trigonal TiNbB [P3m1], on the lattice of TiNbC by PBEsol → ρab (phonon-limited, 300 K) 26.28 μΩ cm, c-axis resistivity due to electron-phonon scattering at 300 K 81.67 μΩ cm, e-ph coupling constant 0.413, electron mean free path λ (300 K) 3.801 nm